Calculated properties

Crystal, Space group, Functional, Result, expt.
monoclinic AlWO₄, C2/m, r²SCAN+rVV10, density 7.73 g/cm³; cohesive energy 6.68 eV/atom, density 7.69 g/cm³ (single crystal)
trigonal Ti₃O, P3̄1m, r2SCAN meta-GGA, density 4.87 g/cm³; energy above competing phases 5 meV/atom; states at Fermi level 0.66 per eV per atom, -
tetragonal YCuAs₂, P4/nmm, r²SCAN+rVV10, density 6.79 g/cm³; energy above competing phases -41 meV/atom; cohesive energy 4.61 eV/atom; states at Fermi level 0.19 per eV per atom, -
tetragonal Cs₂ScBrF₄, P4/mmm, r²SCAN+rVV10, density 4.28 g/cm³; cohesive energy 4.82 eV/atom, -
tetragonal W₅SiB₂, I4/mcm, r2SCAN meta-GGA, density 15.96 g/cm³; energy above competing phases -14 meV/atom; cohesive energy 7.38 eV/atom; states at Fermi level 0.48 per eV per atom, -
Li4BaCu3, P-62m, r2SCAN meta-GGA, density 3.45 g/cm³; energy above competing phases 155 meV/atom; cohesive energy 2.38 eV/atom; states at Fermi level 0.58 per eV per atom, -
cubic ZrPtBi, F4̄3m, r2SCAN meta-GGA, density 11.66 g/cm³; cohesive energy 5.18 eV/atom; states at Fermi level 1.209 per eV per atom, -
1T-ZrSe₂, -, r2SCAN meta-GGA, density 5.13 g/cm³; energy above competing phases -145 meV/atom; cohesive energy 5.16 eV/atom, "density 5.47 g/cm³, cohesive energy 5.09 eV per atom (heats of formation)"
Na2LiAlF6, P21/c, r2SCAN meta-GGA, density 3.11 g/cm³; energy above competing phases 0 meV/atom; cohesive energy 4.70 eV/atom, -
monoclinic Bi₂MgTiO₆, P2₁/c, r2SCAN meta-GGA, density 8.07 g/cm³; energy above competing phases 33 meV/atom; cohesive energy 5.03 eV/atom, -
trigonal Hg₃SbF₆, P3̄m1, r²SCAN+rVV10, density 7.17 g/cm³; energy above competing phases 29 meV/atom; cohesive energy 2.84 eV/atom; states at Fermi level 0.12 per eV per atom, -
tetragonal NaThH₄, P4/mmm, r2SCAN meta-GGA, density 5.35 g/cm³; energy above competing phases 78 meV/atom; cohesive energy 3.12 eV/atom; states at Fermi level 0.26 per eV per atom, -